DFT results

## Ca3Pt2In3 (space group P-62m)
PET-OMat-S (machine-learned potential) results
C44: 23.29 GPa
Poisson's ratio (Hill): 0.338
polycrystalline longitudinal elastic wave velocity v<sub>l</sub>: 3.051 km/s
aggregate shear-wave velocity V<sub>S</sub>: 1.511 km/s
Debye temperature from elastic constants: 171.6 K

## BaMnP<sub>2</sub>Se<sub>8</sub> (space group P-3, no. 147)
SevenNet-l3i5 (machine-learned potential) results
C44: 6.30 GPa
Poisson's ratio (Hill): 0.115
polycrystalline longitudinal elastic wave velocity v<sub>l</sub>: 1.954 km/s
aggregate shear-wave velocity V<sub>S</sub>: 1.289 km/s
Debye temperature from elastic constants: 140.7 K